formula & space group & system & functional & remark & result \\
\hline
*CH$_2$OH → *HCHO + *H on t-MoSi$_2$(112) (tetragonal phase, Si-terminated) & - & - & harmonic transition-state theory on optB88-vdW//rev-vdW-DF2 & the same calculation in rev-vdW-DF2 missed its lab check on barriers & 200 °C forward rate constant, log10(k/s⁻¹) 2.5; 300 °C forward rate constant, log10(k/s⁻¹) 4.1; 400 °C forward rate constant, log10(k/s⁻¹) 5.2; base-10 logarithm of the per-site reverse rate constant in s⁻¹ at 300 °C and unit coverages -1.7 \\
gas-phase protolysis Pt(MeCp)(CH3)3 + HCl → Pt(MeCp)(CH3)2Cl + CH4 & - & - & transition-state theory with Eckart tunneling on r2SCAN-D4//ωB97X-D3(BJ) & the same calculation in ωB97M-V missed its lab check on rates & log₁₀ of the second-order rate constant (cm³ molecule⁻¹ s⁻¹) in the infinite-pressure limit at 100 °C -28.2; log₁₀ of the second-order rate constant (cm³ molecule⁻¹ s⁻¹) in the infinite-pressure limit at 200 °C -25.1; log₁₀ of the second-order rate constant (cm³ molecule⁻¹ s⁻¹) in the infinite-pressure limit at 300 °C -23.1; log₁₀ of the second-order rate constant (cm³ molecule⁻¹ s⁻¹) in the infinite-pressure limit at 400 °C -21.7 \\
monoclinic HfO$_2$ & - & Ru substituting for Hf, total magnetic moment 2 μB for q = 0 and 1 μB for q = -1 & HSE06 hybrid DFT & from an extrapolated curve; such barriers missed their lab check, and real ones can be far lower & classical activation energy for electron capture at charge 0, from the CC diagram 1.34 eV \\
a-TiO$_2$ with a surface OH coverage of 4.1 per nm² & - & reaction O-H* + Mo(NMe2)4 → O-Mo(NMe2)3* + HNMe2 (Mo(NMe2)4 = tetrakis(dimethylamido)molybdenum), simulation cell cross-section 1.46 nm² & optB88-vdW//r2SCAN+rVV10 & not checked against measurements; one patch of a glass that a learned potential made & adsorbed-product state energy with respect to the isolated reactants -2.82 eV; ΔE$_r$ for non-interacting reactants going to non-interacting products -1.84 eV; by-product desorption energy 0.98 eV \\
Mo(C$_6$H$_6$)(NH$_3$)* decomposition to Mo(C$_6$H$_6$)(NH$_2$)* + H* over Mo/N-terminated β-Mo$_2$N(001) & - & - & optB88-vdW//rev-vdW-DF2 & this method puts whole depositions too far uphill; close to its periodic image, so may depend on the cell's size & surface reaction energy ΔE, each adsorbate in its own cell -0.61 eV \\
the reaction cyclo[CCCH2CH2CH(O)CH]* → CCH2CH2CH(O)CHC* on Ru(0001) & - & - & RPBE//rev-vdW-DF2 & - & forward barrier E$_a$,fwd, referenced to the adsorbed reactant 0.36 eV \\
the transition state in the aqueous cleavage of the P-O bond of [PH(O)(OH)-OPH(O)2]⁻ by water & - & 3 further explicit waters, in pure water, direct path with no adduct; at this point: P-O forms, P-O breaks and H transfer & B3LYP-D4/C-PCM & - & P–O distance to the leaving group 2.162 Å; absolute value of the imaginary frequency 214 cm-1; internuclear distance of the nascent P–O bond 1.935 Å; angle of the bond being formed to the leaving-group bond 162 ° \\
α-quartz SiO$_2$ & P3$_2$21 & Cr substituting for Si, total magnetic moment 2 μB for q = 0 and 3 μB for q = -1 & HISS & such barriers missed their lab check, and real ones can be far lower & E$_b$ (Marcus), electron capture, q = 0 0.73 eV; classical hole-capture energy barrier from the crossing of the configuration-coordinate curves, initial charge -1 2.07 eV; Marcus hole-capture barrier, q = -1 1.54 eV \\
zirconium silicide ZrSi$_2$ & Cmcm & zirconium-on-silicon-site plus silicon monovacancy pair & DFT (PBEsol) & not checked against measurements & binding energy E$_b$ (positive = bound) for Si vacancy and Zr on Si's site 1.02 eV \\
strontium nickel germanide SrNi$_3$Ge$_2$ & P6$_3$/mmc & at the r2SCAN equilibrium geometry & r2SCAN with spin–orbit coupling & - & ⟨v$_F$⟩ 6.29 ×10⁵ m/s \\
amorphous In-Zn oxide (In:Zn = 1:3) & - & O atom (bonded to 2 In and 2 Zn; 2.94 Å from the defect) at interstitial H (charge +1; as a hydroxyl; nearest metals Zn at 2.2 Å, Zn at 2.3 Å, In at 2.7 Å, In at 2.8 Å and Zn at 2.9 Å) & HSE06 on r2SCAN geometries & such values missed their lab check; a learned potential made the glass; the sign means little, as η is near 1 & ¹⁷O C_Q -1.84 MHz \\
gas-phase reaction CO → C + O & - & - & PBE0-D3(BJ) & not checked against measurements & heat of reaction, ΔH, at 298 K 1059.1 kJ/mol; reaction entropy ΔS at T = 298 K and p = 1 bar 122 J/(mol K) \\